compound	space group	system	functional	remark	energy of formation [eV]
Pd5SnP	P4/mmm	neutral Pd vacancy, site 1a at 0 0 0, Pd-rich	r2SCAN	-	1.1
Nb2Se	#12	neutral Nb vacancy, 4i, frac. coords. 0.22 0 0.12, μ_Nb at the Nb-rich limit	r2SCAN	-	0.8
La3CuGeS7	#173	neutral Ge vacancy, Ge-rich growth conditions	r2SCAN	-	3.9
Sc3Mn2Ga9	#71	neutral Mn vacancy, Mn-rich growth conditions	r2SCAN	-	0.7
SrAl4	#139	neutral Sr vacancy, Sr-rich growth conditions	r2SCAN	-	2.8
Li2O (dilithium oxide)	#225	neutral Li vacancy, Li-rich growth conditions	r2SCAN	-	3.9
La3Ga4Al7	#12	neutral Al vacancy, 4i, frac. coords. 0.33 0 0.97, μ_Al at the Al-rich limit	r2SCAN	-	0.6
W3MoSe8	P-6m2	neutral Mo vacancy, Mo-rich	r²SCAN+rVV10	-	6.0
SO3 (sulfur(VI) oxide)	#14	neutral S vacancy, S-rich growth conditions	r²SCAN+rVV10	-	5.8
V2MoO8	Cmm2	neutral O vacancy, site 4e at 0 0.19 0.61, O-rich	r²SCAN+rVV10	Another defect let the crystal relax to a form that is 2 meV per atom lower, so the crystal is unstable at 0 K, and these numbers are for the undistorted form	0.5
MnP-type PtGe	Pnma	neutral Pt vacancy, Pt-rich	r2SCAN	-	1.2
Zr3SiC	#63	neutral Si vacancy, Si-rich growth conditions	r2SCAN	-	3.4